First-principles data

When Nb3Ag2O7F3 (100) (P21) is calculated with HSE06, with the vacuum from r2SCAN+rVV10, the electron affinity by HSE06 at the most stable face is 6.21 eV.
We ran HSE06, with the vacuum from r2SCAN+rVV10 on V2O5·3H2O (001) (C2) and found that its electron affinity by HSE06 at the most stable face is 6.64 eV.
When the (010) surface of GaTi2VO8 (P2/c) is calculated with HSE06, with the vacuum from r2SCAN+rVV10, the electron affinity by HSE06 at the most stable face is 5.63 eV.
We ran HSE06, with the vacuum from r2SCAN+rVV10 on the (001) surface of Bi3B5O12 (Pnma) and found that its electron affinity by HSE06 at the most stable face is 4.07 eV.
When U2CaO2Cl10 (001) (P-1) is calculated with HSE06, with the vacuum from r2SCAN+rVV10, the electron affinity by HSE06 at the most stable face is 5.71 eV.